Calculated properties

PBEsol+D3 run on MgO2 in Pa-3 finished: lowest Γ-point phonon frequency excluding acoustic modes (imaginary reported as negative) = 210.5 cm-1
r2SCAN+D3(BJ) run on orthorhombic ordered Mg0.5Cd0.5HfO3 in Amm2, No. 38 finished: relative permittivity εr (electronic contribution, averaged over directions) = 4.339, mean long-wavelength refractive index = 2.083
r2SCAN run on Sn3Se4Te2 in P-3m1 finished: mean density of states in a window of roughly ±0.2 eV centred on EF = 0.157 states/eV per atom
r2SCAN run on ZnTa2O6 in P42/mnm, -1.5% uniaxial strain along [001] finished: total (electronic + ionic) dielectric constant = 37.3; vs experimental value: unstrained ZnTa2O6 (Pbcn): static permittivity = 38 (ceramic, at microwave frequency)